DFT results

Compound & Symmetry & Case & Functional & Result \\
\hline
LiFeP & P4/nmm & neutral Li vacancy, 24-atom cell & GGA-PBEsol & mean density of states in a window of roughly ±0.4 eV centred on EF 0.702 states/eV per atom \\
hexagonal TaN & P-6m2 & -2.4% biaxial strain in the (0001) plane & GGA-PBEsol & mean density of states in a window of roughly ±0.4 eV centred on EF 0.050 states/eV per atom \\
pyrite PdSe2 & - & neutral Va_Se defect, calculated in a cell of 24 atoms & LDA & mean density of states in a window of roughly ±0.4 eV centred on EF 0.575 states/eV per atom \\
monoclinic Hf2CN & C2 & Se_C defect (site 3 of 3), 1 of 9 replaced & rev-vdW-DF2 & mean density of states in a window of roughly ±0.4 eV centred on EF 0.227 states/eV per atom \\
rhombohedral PbSnS3 & R3m & (0001) biaxial strain ε∥ = +0.8%, ordered-cell indexing & rev-vdW-DF2 & mean density of states in a window of roughly ±0.4 eV centred on EF 0.234 states/eV per atom \\
GeSi7 & R3 & Ga substituting for Ge, 1 in 4 & LDA & mean density of states in a window of roughly ±0.4 eV centred on EF 0.138 states/eV per atom \\
monoclinic PtPd2NiSi4 & Pm & neutral Va_Pt defect (site 1 of 2), calculated in a cell of 32 atoms & GGA-PBEsol & mean density of states in a window of roughly ±0.4 eV centred on EF 0.296 states/eV per atom \\
Ba3In2Sb4 & C2/m & - & GGA-PBE & mean density of states in a window of roughly ±0.4 eV centred on EF 0.226 states/eV per atom \\
orthorhombic ZrCoH3 & Cmcm & - & LDA & mean density of states in a window of roughly ±0.4 eV centred on EF 0.457 states/eV per atom \\
Ti4CN & I-4m2 & O substituting for N, 1 in 5 & AM05 & mean density of states in a window of roughly ±0.4 eV centred on EF 0.551 states/eV per atom \\
hexagonal RuIr & P-6m2 & Fe_Ru defect, dopant: Fe, 5.56% & GGA-PBEsol & mean density of states in a window of roughly ±0.4 eV centred on EF 0.954 states/eV per atom; spin polarization near EF 1.58 %; total spin moment ms of the cell 2.72 μB; maximum spin magnetic moment on a single atom 2.349 μB \\
NiIn2 & I4/mcm & - & GGA-PBEsol & mean density of states in a window of roughly ±0.4 eV centred on EF 0.516 states/eV per atom \\